PBEsol predicts that AlB2-type ThAl<sub>2</sub> has a shear modulus of 62 GPa and a Young's modulus E of 151 GPa.